Calculated properties

formula	symmetry	system	method	result
CdIr9Mg2	Imm2, no. 44	-	r2SCAN+rVV10	density of states within about 0.4 eV of the Fermi level 0.563 states/eV per atom
HfNZr3	Pm-3m, no. 221	-	HSE06 hybrid DFT	density of states within about 0.2 eV of the Fermi level 0.729 states/eV per atom
Br6InMgRb	P312, no. 149	constrained to the RbCdInBr6 lattice	HSE06 hybrid DFT	computed smallest direct gap 3.993 eV
Na2S3ScSeY	Pm, no. 6	-	PBE0	computed band gap 3.46 eV